First-principles data

Zr5Sb3Se (space group P63/mcm) by r2SCAN => calculated E_g (with SOC) 0.00 eV
Rb3LiU3Se8 (space group R-3m) by r2SCAN+rVV10 => calculated band gap 0.50 eV
ZnNiO2 (space group R-3m) by r2SCAN+U => energy offset ΔE to the next same-spin valence band 0.00 eV
BaAg4Al6 (space group P-6m2) by r2SCAN => reflection dip wavelength λ_dip 460 nm, reflectivity at the bottom of the spectral dip 62 %
Ce6WO12 (space group R-3) by r2SCAN+U => formation enthalpy -3.57 eV atom⁻¹
RbCuCl3 (space group C2/c) by r2SCAN+U+rVV10 => convex hull distance ΔE_hull 0.0 meV per atom, ρ 3.44 g/cm3
La2TiPt4Si3 (space group P-4m2) by r2SCAN (remark: metallic, and in good metals electrons carry most of the heat) => Pugh's ratio B/G 2.95, longitudinal speed of sound 4.54 km s⁻¹, S-wave velocity V_S 2.19 km s⁻¹, Debye velocity 2.46 km s⁻¹, Θ_D 276 K, theoretical minimum κ_L 0.70 W/m-K
C18H14O4S3 (space group P21) by r2SCAN+rVV10 => hole effective mass along b 26 mₑ